Formula, Symmetry, Case, Theory, Remark, Result
Fe2RhB2, "P4/mbm, tetragonal", -, r2SCAN, -, atomic volume 9.6 Å^3/atom
NaCaLuF6, "P3, trigonal", -, r2SCAN, -, calculated density 5.49 g/cm^3; E_compound − E_competing phases -6 meV atom⁻¹; cohesion energy 5.47 eV/atom
ScFeGa5, "P4/mmm, tetragonal", -, r2SCAN, -, minimum site-exchange energy of two unlike atoms 1.82 eV
SnNbO4, "Cm, monoclinic", -, HSE06, -, magnetization M 0.00 μB/atom
Y8Si11, "Imm2, orthorhombic", Be_{i} defect, r2SCAN, -, total magnetic moment of the cell with one extra Be atom relative to the pristine cell 0.00 μ_B
Ca3CuNi4(SO4)8, "P-1, triclinic", (1-11) surface plane, r2SCAN+U, -, surface energy 0.52 J/m²
Zn2AsN3, "Cmc21, orthorhombic", -, HSE06, -, calculated Eg^dir 3.15 eV; calculated Eg^SOC 3.03 eV
ScHfSb, P4/nmm, "ion: Hf, by: vacancy, directions: 1", "r2SCAN+rVV10 (on a learned potential's structures, which DFT didn't relax again where its forces were small, with any size correction from that potential's own relaxations)", here with no correction for the supercell's size, Hf vacancy migration barrier along the lowest-energy path 0.87 eV